First-principles data

compound & case & theory & remark & result \\
\hline
α-SiO$_2$ (quartz) (10-10) with 7.6 vicinal Si–OH per nm² & etch step (*O)3Si(OH) + H2O(g) → (*O)2Si(OH)2 + *OH (H2O breaking the Si-O back bond), in-plane cell area of 1.31 nm² & HSE06-D3(BJ)//r²SCAN+rVV10 with a CCSD(T) cluster correction & r2SCAN+rVV10 missed its lab check on barriers & activation energy E$_a$ with respect to the adsorbed reactant state 2.26 eV; saddle-point energy relative to the separated-reactant asymptote 1.64 eV; reverse activation barrier 1.44 eV \\
OH/NH-terminated β-Si$_3$N$_4$(0001) (6.0 OH/nm², 6.0 NH/nm²) & etch step (*N)2Si(OH)2 + H2O(g) → (*N)Si(OH)3 + *NH (H2O breaking the Si-N back bond; once the site has reacted with 1 H2O; the site also has a dative bond to *NH2), in-plane cell area of 1.50 nm² & RPBE//r²SCAN+rVV10 & r2SCAN+rVV10 missed its lab check on barriers; a higher saddle may lie on the way; includes the relief of any strain from the step before; the surface is metastable, as it has a lower form & activation energy E$_a$ with respect to the adsorbed reactant state 1.46 eV; saddle-point energy relative to the separated-reactant asymptote 0.98 eV \\